monoclinic Ag1 Au1 Pd1 (C2) by r2SCAN meta-GGA → mean atomic volume 16 Å^3/atom